TaPd2 [I4/mmm], neutral Pd vacancy, Pd-rich | LDA | formation energy 2.49 eV
Hf₂V₃Re [P6₃/mmc] | r²SCAN, harmonic | lowest optical phonon at Γ (negative if imaginary) by r2SCAN 90 cm⁻¹ | highest phonon at Γ without the LO shift by r2SCAN 318 cm⁻¹ | lowest phonon among the waves that double the cell (negative if imaginary) by r2SCAN 45 cm⁻¹ | most imaginary phonon (negative, or 0 if there is none) by r2SCAN 0 cm⁻¹ | top of the phonon spectrum by r2SCAN 318 cm⁻¹ | mean phonon frequency by r2SCAN 174 cm⁻¹